| formula | symmetry | system | method | D_calc [g/cm³] | atomization energy per atom [eV/atom] |
|---|---|---|---|---|---|
| Sr2ThO4 | Pbam | no spin | r2SCAN+rVV10 | 6.64 | 6.61 |